{"compound": "Be2GeSiAs4", "space_group": "#82", "method": "r²SCAN", "hydrostatic pressure coefficient of the energy gap [meV/GPa]": -16.5, "calculated V(dE_g/dV) [eV]": 1.33, "calculated derivative of the smallest direct gap with respect to ln V [eV]": 2.09, "modulus of hydrostatic compression [GPa]": 80.4}